First-principles data

compound, space group, case, theory, remark, result
"the aqueous conversion of [Hg(C3H3O4)(OH)(H2O)2] (distorted seesaw, singlet, ligand bound by 1 carboxyl O, protonated at carboxyl O) to [Hg(C3H3O4)(OH)] (linear, singlet, ligand bound by 1 carboxyl O, protonated at carboxyl O)", -, "balanced by liquid water; ligand, in any protonation state: malonate", ωB97M-V/SMD//B3LYP-D4 with no outer waters, not checked against measurements, standard-state Gibbs free energy change (25 °C) -13.7 kJ/mol
amorphous InGaZnO4, -, "Ga atom (bonded to 4 O at 1.81 to 1.90 Å) (the lower in coupling of 2 such), quenched sample no. 5, free of defects", LAK on r²SCAN geometries, such values missed their lab check; a learned potential made the glass, ⁷¹Ga QCC (C_Q) -13.6 MHz
gas-phase dissociative electron attachment e⁻ + SiCpF → SiF + Cp⁻, -, -, CCSD(T)//ωB97X-D3(BJ), not checked against measurements, 0 K thermochemical threshold energy 1.45 eV
face-centered cubic Ir(100) with a 0.75 ML homoepitaxial adlayer of randomly occupied lattice sites, -, "2-sample average, 118 Å² lateral cell", r2SCAN, not checked against measurements, k∥-conserving fraction of electron reflection 0.35; interband share of electron reflection 0.44
β-Si3N4(0001) with 6.0 OH and 6.0 NH per nm², -, "reaction O-H* + Ru(tmm)(CO)3 → O-Ru(CO)3(tmm·H)* (Ru(tmm)(CO)3 = tricarbonyl(trimethylenemethane)ruthenium), 1.50 nm² cell, gas at 10 Pa", transition-state theory on rev-vdW-DF2//r²SCAN+rVV10, "this method missed its lab check on sticking probabilities; a lower path may exist; the product can fall back, so it assumes a further step that takes 1 s; the slab has a lower form", "log10 of the net turnover frequency in s⁻¹ at 150 °C, neglecting competing reactions -10.9; log10 of the net turnover frequency in s⁻¹ at 250 °C, neglecting competing reactions -11.2; log10 of the net turnover frequency in s⁻¹ at 350 °C, neglecting competing reactions -11.7; log10 of the net turnover frequency in s⁻¹ at 450 °C, neglecting competing reactions -12.0"
gaseous SeMe⁻, -, "singlet, anion of: methylselenium", ωB97X-D3(BJ), -, stockholder (Hirshfeld) charge on Se -0.76 e; charge on the methyl ligand from Hirshfeld population analysis -0.24 e
a-Ta2O5 with 4.7 OH/nm², -, "reaction O-H* + Ti(OiPr)4 → O-Ti(OiPr)3* + iPrOH (first ligand exchange), slab model with a 1.27 nm² lateral cell", ωB97M-V//r²SCAN+rVV10, not checked against measurements; one patch of a glass that a learned potential made, "E_ads before reaction (negative = bound) -2.40 eV; reaction energy from separated reactants to separated products -1.15 eV; reaction energy ΔE, separated reactants → separated products, at the most favorable site found -1.64 eV; ΔE_rxn from the separated reactants to the adsorbed products, prior to desorption -2.14 eV; desorption energy of the gaseous product 0.98 eV"
gaseous HfCl3(StBu), -, name: (tert-butanethiolato)trichlorohafnium, PBE0-D3(BJ)//ωB97X-D3(BJ), not checked against measurements, IP_vert 9.19 eV; adiabatic ionisation potential (AIP) 8.80 eV; E(neutral) − E(anion) with both at the neutral equilibrium geometry 0.80 eV; electron affinity (adiabatic) 1.06 eV; vertical photodetachment energy of the anion 1.67 eV
"monoclinic Hf0.5Zr0.5O2, space group P21/c, doped with zinc (6.25% of cation sites) and containing 3.12% compensating oxygen vacancies", -, "σ = 0, single SQS configuration, Hf15Zr15Zn2O62", LDA, not checked against measurements, mean high-frequency relative permittivity 5.04
Si_Al substitutional defect at the 180° DW on (10-10) in wz-AlN, -, "zigzag IDB*, εxx = εyy = +4% with z along the polar axis, charge q = +1, 1 defect per 94 Å² of domain wall, wall displaced as a flat plane", r²SCAN on r²SCAN+rVV10 geometries, "not checked against measurements; uncorrected for its images' field, which can attract the wall", "activation energy for the domain wall to step through the defect (easier direction) 2.541 eV; energy barrier for the domain wall to step through the defect in the harder direction 2.689 eV; overall barrier to wall passage through the defect, lower-barrier direction 2.624 eV; overall DW propagation barrier across the defect site (harder direction) 2.689 eV"
C adatom on Al-terminated Al3Ti(110), -, -, r²SCAN+rVV10//rev-vdW-DF2, the same calculation in rev-vdW-DF2 missed its lab check, reaction energy of formation from gaseous CH4 and gaseous H2 2.34 eV
"a single Ir adatom on 4H-SiC(0001), with one H on each top Si atom", -, including any reaction with the surface, PBEsol, "the same calculation in r2SCAN+rVV10 missed its lab check; it reacts with the surface, and a lower structure may well be missing", "atomic binding energy to the surface, referenced to the atom in vacuum (positive if bound) 5.92 eV"
hexagonal NbN (niobium nitride), "P-6m2, No. 187", "copper diffusing by the vacancy mechanism, replacing niobium, with a niobium-site vacancy as its partner", RPBE on r²SCAN geometries, the same calculation in r2SCAN missed its lab check, diffusion activation energy at constant vacancy concentration 1.75 eV
gaseous SnMe3F, -, name: fluorotrimethyltin, ωB97M-V//ωB97X-D3(BJ), -, "E(cation, optimized) − E(cation, neutral geometry) -0.97 eV"
uncovered W(110) surface, -, "reaction N2H4 → NHNH2* + H* (dissociative adsorption), slab model with a 1.13 nm² lateral cell", rev-vdW-DF2//r²SCAN+rVV10, not checked against measurements, E_ads before reaction (negative = bound) -1.84 eV; reaction energy relative to the separated reactants -3.14 eV
gaseous NbMe2⁻, -, "quintet, anion of: dimethylniobium", B2GP-PLYP-D3(BJ)//ωB97X-D3(BJ), "the singlet is spin-contaminated, so the true gap may differ much; a ground state's spin is unsure", quintet-to-singlet electronic energy change 0.21 eV
the aqueous cleavage of the Ge-Ge bond of GeH2(OH)-GeH3 (a cluster model of germanium) by F⁻, -, "3 further explicit waters, etchant at 1 mol/L, associative path", LC-ωPBE-D3(BJ)/SMD//B3LYP-D4, this method missed its lab check; the change with temperature is unreliable; ωB97M-V's barriers for Ge and SiGe are far above those from measured etch rates, log10 of the Eyring rate constant per bond (s⁻¹) at 80 °C and 1 M etchant -9.6
"(0001) surface of ruthenium, initially bare, with 5.3 chlorine atoms added per square nanometer", -, "recoil ejection of Cl from the surface, single trajectory, topmost Cl bonded to 3 Ru atoms of the slab and given 4.096 eV of kinetic energy along the outward normal, 0.76 nm² supercell, T = 0 K", r²SCAN molecular dynamics, -, magnetisation integrated within the Cl's atomic spheres at t = 12.92 fs 0.00 μ_B; magnetisation integrated within the Cl's atomic spheres at t = 24.19 fs 0.00 μ_B; magnetisation integrated within the Cl's atomic spheres at t = 40.5 fs 0.00 μ_B; magnetisation integrated within the Cl's atomic spheres at t = 57.36 fs 0.00 μ_B; magnetisation integrated within the Cl's atomic spheres at t = 82.33 fs 0.32 μ_B
fourth transition state in the aqueous cleavage of the Si-N bond of Si(NH2)2F-NH2 (a cluster model of silicon nitride) by OH⁻, -, "3 further explicit waters, etchant at 1 mol/L, associative path; at this point: Si-N breaks", ωB97M-V/SMD//B3LYP-D4, -, Si–N(leaving group) Wiberg bond index 0.20; central Si atomic charge (IAO) 1.80 e; leaving N atom charge (IAO) -0.81 e
fluorinated bixbyite In2O3(111) with 3.4 F/nm², -, "reaction In* + F* + Ga(NMe2)3(g) → In(NMe2)* + GaF(NMe2)2(g) at a top In atom (originally bonded to 3 O and 3 F), periodic surface cell, 1.78 nm² in area", RPBE//r²SCAN+rVV10, not checked against measurements, reaction energy for uptake of the ligand 0.41 eV
strontium-doped tetragonal HfO2 (space group P42/nmc) with Sr on 3.12% of its cation sites and compensating vacancies on 1.56% of its O sites, -, "on a (001) polar-phase template at -2% epitaxial strain, in its own energetically favored orientation, one Hf31SrO63 quasirandom configuration", r²SCAN+rVV10, "not checked against measurements; the tetragonal cell is distorted, and is tetragonal only on average", smallest pseudocubic lattice constant 4.922 Å; intermediate pseudocubic lattice constant 5.138 Å; maximum pseudocubic lattice parameter 5.148 Å
orthorhombic TiSi2 (titanium disilicide), "Cmcm, No. 63", phosphorus interstitial (P_i), RPBE + defect scattering theory, not checked against measurements; a host atom left its site as it relaxed; another form has nearly the same energy, Tr(Δρ0)/(3c) (c → 0) 69.5 μΩ cm per at.%
"Si(111), with one H on each top Si atom", -, "reaction Si-H* + ZrCl4 → Si-ZrCl3* + HCl (ligand exchange on a hydrogen-ended surface), 1.15 nm² cell", HSE06-D3(BJ)//r²SCAN+rVV10 with a CCSD(T) cluster correction, not checked against measurements, transition-state energy above the adsorbed reactants 2.09 eV; ΔE‡ relative to separated reactants 1.57 eV; reverse energy barrier from the product state before desorption 0.49 eV; overall energy barrier including desorption (largest rise from any state to a subsequent one) 2.09 eV
a free-standing (100) film of 6 cation layers cut from non-polar orthorhombic (Pbcn) ZrO2, -, "indexed on a 5.0 × 5.6 × 5.2 Å cell, with 2 H2O taken up on each face per 29 Å² cell", r²SCAN+rVV10, not checked against measurements; the Pbcn crystal isn't quite a minimum, average cation Bader charge in cation layer 1 from the surface (averaged over both surfaces) 2.70 e; average cation Bader charge in cation layer 2 from the surface (averaged over both surfaces) 2.68 e; average cation Bader charge in cation layer 3 from the surface (averaged over both surfaces) 2.68 e
the gas-phase dissociative electron attachment e⁻ + Mo(PF3)2 → Mo(PF3) + PF3⁻, -, -, PBE0-D3(BJ)//ωB97X-D3(BJ), not checked against measurements; a ground state's spin is unsure, 0 K thermochemical threshold energy 1.78 eV
cubic Cu (copper), "Fm-3m, No. 225", substitutional La solute on the Cu site at a coherent (111) twin boundary, PBEsol on r²SCAN geometries, not checked against measurements, segregation energy at the site closest to the fault plane (negative = bound) -0.050 eV; segregation energy at the lowest-energy site near the fault (negative = bound) -0.059 eV
gaseous GaCl, -, name: gallium monochloride, PBE0-D3(BJ)//ωB97X-D3(BJ), not checked against measurements, adiabatic ionisation potential (AIP) 9.82 eV; electron affinity (adiabatic) 0.27 eV; vertical photodetachment energy of the anion 0.37 eV
Si–O bond scission by H3PO4(aq) in the Si(OH)3-OB(OH)2 cluster model of borosilicate glass, -, "associative attack at 1 molar etchant, with 3 more water molecules included explicitly", r²SCAN-D4/SMD//B3LYP-D4, this method missed its lab check; the change with temperature is unreliable, log10 of the Eyring rate constant per bond (s⁻¹) at 80 °C and 1 M etchant 3.5; log10 of the Eyring rate constant per bond (s⁻¹) at 160 °C and 1 M etchant 3.1
gas-phase formation of SiHCl3 and Al(CH3)2Cl from SiCl4 and AlH(CH3)2 via ligand exchange, -, -, ωB97X-D3(BJ), -, "molar entropy of the transition structure for elementary step 1 of 2 on the singlet PES relative to the separated reactants (298 K, 1 bar) -166.1 J/(mol K); zero-point part of the activation enthalpy with respect to the separated reactants in step 1 of the 2-step singlet mechanism 6.4 kJ/mol"
zinc-blende GaP, F-43m, "O on P's site next to a vacancy of Ga, in its lowest form at each charge", HSE06, not checked against measurements, "lowest eigenvalue of the elastic dipole tensor in charge state -1, with the Fermi level at the VBM (positive for lattice expansion) -18.8 eV; middle eigenvalue of the elastic dipole tensor, charge state -1, EF at the valence band maximum (positive for lattice expansion) -13.5 eV; P1 in the -1 charge state for EF = Ev (elastic dipole principal values ordered P1 ≥ P2 ≥ P3, positive for dilatation of the crystal) -4.6 eV"
hexagonal GaN (gallium nitride), "P63mc, No. 186", "nickel on the gallium sublattice at a threading mixed dislocation with b = 1/3⟨11-23⟩, 1/3⟨11-23⟩(1-100) slip system, dislocation line along [0001], lowest-energy core configuration found, 1 defect per 10.4 Å of dislocation length", HSE06 on r²SCAN geometries, the same calculation in r2SCAN missed its lab check in Si; may not be converged with the cell's size, "segregation energy to the dislocation for charge state 0, sign chosen so that positive means attraction 1.39 eV; segregation energy to the dislocation for charge state -1, sign chosen so that positive means attraction 1.42 eV"
gas-phase dissociative ionization e⁻ + In(MeCp)Me → In(MeCp) + CH3⁺ + 2 e⁻, -, -, B2GP-PLYP-D3(BJ)//ωB97X-D3(BJ), not checked against measurements, 0 K thermochemical threshold energy 9.91 eV